When Cr (Im-3m) is measured, the mean surface energy is 2.3 J/m² (solid at melting point). At the PET-OMat-S (machine-learned potential) level, a (311)-oriented surface of Cr (Im-3m, cubic) (t_film = 5.5 Å) shows a surface energy of 3.5 J/m².
At the DFT-LDA level, a film with its surfaces parallel to the (10-10) planes of Mg3Ir2PdIn3 (thickness ≈ 13 Å, indices referred to the ordered cell, Hg substituted for the outermost In) shows a work function of 3.7 eV.
According to DFT (PBEsol), Y4Ni3RuGa (Cm, monoclinic) has a density of states within about 0.4 eV of the Fermi level of 0.739 states/eV per atom and an energy of mixing from Y4Ni4Ga and Y4Ru4Ga in the C2/m structure of -20.02 meV/atom.
At the r2SCAN meta-GGA level, a neutral Sb vacancy in VFeSb (P63/mmc) (36-atom cell) (remark: doubtful) shows a density of states within about 0.4 eV of the Fermi level of 0.730 states/eV per atom, a spin polarisation near the Fermi level of -3.68 %, a net spin moment of the cell of 27.26 μB and a largest spin moment on one atom of 2.776 μB.
According to r2SCAN meta-GGA, Ga8Al4As2BiSb9 (P3m1) (middle pair) has a lattice constant a of 8.626 Å, a lattice constant c of 21.08 Å and a shortest distance between the two Bi atoms of 6.138 Å.
According to MACE-MPA-0 (machine-learned potential), Sn2GeSi2 (C2/m, monoclinic) has an elastic Debye temperature of 247.6 K.
At the DFT-LDA level, a (10-10)-oriented surface of V5Cr (P63/mmc, hexagonal) (t_film = 8.5 Å) (remark: doubtful: it includes the strain energy of another functional's geometry) shows a surface energy of 3.1 J/m².
At the r²SCAN+SOC level, a neutral Pd-on-Rh antisite in MgRh2PdB (P4/mmm) (30-atom cell) shows a density of states within about 0.4 eV of the Fermi level of 0.681 states/eV per atom.